When interstitial Cd in Ru2Ge3 in P-4c2 is calculated with r²SCAN, the volume that one added Cd atom takes up is 14.5 Å³ and the change of the cell's net moment with one Cd atom added is 0.00 μB.
When interstitial Cd in Sc4C3 in I-43d is calculated with r²SCAN, the volume that one added Cd atom takes up is 36.4 Å³ and the change of the cell's net moment with one Cd atom added is 0.00 μB.